DFT results

compound; case; functional; remark; result
gaseous Te(NEt2)(OH); name: (diethylamido)(hydroxo)tellurium; PBE0-D3(BJ)//ωB97X-D3(BJ); "not checked against measurements; the ion is at best metastable"; adiabatic ionization energy 7.18 eV
gaseous Cr(CO)4(PH3); name: tetracarbonyl(phosphine)chromium; ωB97M-V//ωB97X-D3(BJ); "not checked against measurements; far from the other functionals; the double hybrid and the other functionals disagree; a ground state's spin is unsure"; adiabatic ionization energy 6.73 eV
gaseous NiCl2(tmeda); name: dichloro(tetramethylethylenediamine)nickel; PBE0-D3(BJ)//ωB97X-D3(BJ); "not checked against measurements; a ground state's spin is unsure"; adiabatic ionization energy 8.07 eV
gaseous B(NHtBu)2; name: bis(tert-butylamido)boron; ωB97M-V//ωB97X-D3(BJ); not checked against measurements; adiabatic ionization energy 4.66 eV
gaseous As(NHtBu)2; name: bis(tert-butylamido)arsenic; ωB97M-V//ωB97X-D3(BJ); not checked against measurements; adiabatic ionization energy 5.56 eV
gaseous Co(vtms)(CO)2; name: dicarbonyl(vinyltrimethylsilane)cobalt; ωB97M-V//ωB97X-D3(BJ); not checked against measurements; adiabatic ionization energy 6.43 eV
gaseous SbH(NEt2); name: (diethylamido)hydridoantimony; ωB97M-V//ωB97X-D3(BJ); not checked against measurements; adiabatic ionization energy 6.62 eV
gaseous V(NtBu)I3; name: (tert-butylimido)triiodovanadium; r²SCAN-D4//ωB97X-D3(BJ); "not checked against measurements; this method's vertical and adiabatic electronic energies are in an impossible order, so at least one is poor"; adiabatic ionization energy 8.70 eV
gaseous Mn(OH)(Me-amd); name: (N,N'-dimethylacetamidinato)(hydroxo)manganese; ωB97M-V//ωB97X-D3(BJ); not checked against measurements; adiabatic ionization energy 7.27 eV
gaseous MoF5(hmds); name: (bis(trimethylsilyl)amido)pentafluoromolybdenum; r²SCAN-D4//ωB97X-D3(BJ); "not checked against measurements; the ion is at best metastable"; adiabatic ionization energy 9.05 eV
gaseous Cr(CO)4(NH3); name: amminetetracarbonylchromium; ωB97M-V//ωB97X-D3(BJ); "not checked against measurements; far from the other functionals; the double hybrid and the other functionals disagree; a ground state's spin is unsure"; adiabatic ionization energy 6.40 eV
gaseous Ta(OH)(OtBu)2; name: bis(tert-butoxo)(hydroxo)tantalum; ωB97M-V//ωB97X-D3(BJ); not checked against measurements; adiabatic ionization energy 5.66 eV
gaseous Ni(allyl)(hfac); name: (allyl)(hexafluoroacetylacetonato)nickel; PBE0-D3(BJ)//ωB97X-D3(BJ); not checked against measurements; "adiabatic ionization energy (the cation is rearranged) 8.26 eV; vertical electron affinity 0.98 eV; adiabatic electron affinity 1.43 eV; anion vertical detachment energy 1.74 eV"